Computed values

Formula & Symmetry & Functional & Result \\
\hline
ScNi$_2$B$_4$ & Immm & DFT (r2SCAN) & local magnetic moment on Ni 0.07 μB \\
YPdAs & P6$_3$/mmc & DFT (r2SCAN) & reflection dip wavelength λ$_{dip}$ 410 nm; dip reflectance 34 % \\
AlVAsO$_6$ & P4$_2$nm & r2SCAN+U & max. atomic-sphere spin moment m$_s$ 0.81 μB; avg. spin splitting (VBM − 1 eV to VBM) 0.017 eV; avg. spin splitting (CBM to CBM + 1 eV) 0.064 eV; stabilization energy of the best altermagnetic state over the best competing magnetic state 1.7 meV per magnetic atom \\
Sc2NiCu6 & C2/m & DFT (r2SCAN) & 3d orbital population per Sc atom (occupied states) 2.1; occupied Sc 3d band center relative to the Fermi level -2.52 eV; 3d orbital population per Ni atom (occupied states) 8.9; occupied Ni 3d band center relative to the Fermi level -2.13 eV; 3d orbital population per Cu atom (occupied states) 9.7; occupied Cu 3d band center relative to the Fermi level -3.25 eV \\
ZrVO$_4$ & P2/c & hybrid DFT (HSE06) & calculated lowest direct bandgap 3.01 eV \\
PbZn$_2$(BO$_3$)$_2$ & Pccn & DFT (r2SCAN) & elastic modulus c$_{44}$ 7.9 GPa; elastic modulus c$_{55}$ 20.8 GPa; elastic modulus c$_{66}$ 31.5 GPa \\
Ag2SbSe3 & Cmc21 & r2SCAN+rVV10 & resistivity–mean free path product along the worst axis 58.6 ×10⁻¹⁶ Ω m² \\
RbNa$_2$SbBr$_6$ & R3 & r2SCAN+rVV10 shifted to the HSE06 gap & E$_{onset}$ (direct absorption, α = 1/μm) 4.00 eV; calculated energy difference ΔE (absorption onset minus band gap) 0.03 eV; E$_{onset}$ (direct absorption, α = 10/μm) 4.00 eV; absorption coefficient at 589 nm from direct transitions 0.00 per μm; limiting efficiency of a 0.5-micrometre-thick solar cell based on the direct absorption spectrum 0.0 % \\
Ti$_3$MnRu$_2$Al$_3$ & P$\bar{6}$2m & DFT (r2SCAN) & unscreened plasma energy of the conduction electrons 2.47 eV; minimum unscreened ħω_p over polarizations 2.02 eV; lowest plasmon energy ħω_pl 18.20 eV; solar-weighted absorptance of an optically thick sample 45 %; visible transmittance T$_{vis}$ at a film thickness of 10 nm 13 %; width of the photon-energy range with hyperbolic dispersion 0.00 eV \\
Ta2Nb5V & I4/mmm & DFT (r2SCAN) & density of electronic states at ε$_F$ 1.26 per eV per atom \\
half-Heusler VCoSb & - & DFT (r2SCAN) & calculated electronic band gap E$_g$ with SOC included 0.00 eV \\
Rb$_3$Hg$_2$Cl$_7$ & I4/mmm & r2SCAN+rVV10 & Bader volume averaged over Rb sites 29.5 Å3; Bader volume averaged over Hg sites 18.8 Å3; Bader volume averaged over Cl sites 32.5 Å3 \\
Ba3Ta5O15 & P4/mbm & DFT (r2SCAN) & mean Bader charge on barium atoms 1.63 e; mean Bader charge on tantalum atoms 2.97 e; mean Bader charge on oxygen atoms -1.32 e \\
Ti$_3$GaC & P4/mbm & DFT (r2SCAN) & lightness (L*) 77; CIE a* -2; CIELAB b* -3; C*$_{ab}$ 4 \\
CsTl$_2$MnBr$_5$ & I4/mcm & r2SCAN+U+rVV10 & distance between the nearest manganese and bromine atoms 2.50 Å; distance between the nearest thallium and bromine atoms 3.28 Å; distance between the nearest cesium and bromine atoms 3.70 Å \\
PaNpO$_6$ & I4/mmm & r2SCAN shifted to the HSE06 gap + SOC & calculated energy difference ΔE (absorption onset minus band gap) 0.59 eV; E$_{onset}$ (direct absorption, α = 10/μm) 4.15 eV; absorption coefficient at 589 nm from direct transitions 0.00 per μm; limiting efficiency of a 0.5-micrometre-thick solar cell based on the direct absorption spectrum 7.3 % \\